Simulation summary

clean W(100), one impact of a neutral 15 eV He atom, θ = 0° from the surface normal, impact parameter b = 1.45 Å (W, top layer) and 1.35 Å (W, depth 1.5 Å), T_slab = 0 K, depth = 0 at the topmost host atom, negative above by r²SCAN molecular dynamics (remark: one trajectory, not a mean) → depth of the projectile at t = 243.2 fs 6.51 Å
(2×1)-reconstructed silicon (100) surface with one fluorine atom bonded to each dimer atom, one impact of a neutral 35 eV Ar atom, incident along the normal, on a line that passes 1.31 Å from Si 2.5 Å below the top and 0.63 Å from Si 3.9 Å below the top, slab at 0 K, depths below the host's highest atom, negative above it by r²SCAN molecular dynamics (remark: one trajectory, not a mean) → depth of the projectile at t = 31.4 fs -0.09 Å, depth of the projectile at t = 36.7 fs 0.55 Å, depth of the projectile at t = 59.6 fs 2.59 Å, depth of the projectile at t = 69.5 fs 2.84 Å, depth of the projectile at t = 237.8 fs 3.89 Å, depth of the projectile at t = 360.8 fs 2.22 Å
bare Pt(111), one impact of a neutral 4 eV Xe atom, incident at 45° from the normal, on a line that passes 1.59 Å from Pt at the top and 1.69 Å from Pt at the top, slab at 0 K, depths below the host's highest atom, negative above it by r²SCAN molecular dynamics (remark: one trajectory, not a mean) → depth of the projectile at t = 143.3 fs -2.02 Å, depth of the projectile at t = 173.3 fs -2.01 Å, depth of the projectile at t = 245.3 fs -2.60 Å, depth of the projectile at t = 281.3 fs -3.00 Å, depth of the projectile at t = 317.3 fs -3.41 Å, depth of the projectile at t = 389.3 fs -4.22 Å